Calculated properties

crystal & space group & functional & remark & volume [Å³ per atom] \\
\hline
HgN2 & C2/m & PBEsol & doubtful & 24.1 \\